Simulation summary

compound, space group, system, theory, calculated band-gap energy [eV]
Ag2CdSiSeTe3, Cm, "(010) surface, 17.5 Å film", hybrid DFT (HSE06), 1.43